Calculated properties

Calculations on RbBa(CO3)2 (C2/c) with hybrid DFT (HSE06) yield a calculated single-spin-channel band gap of 7.07 eV.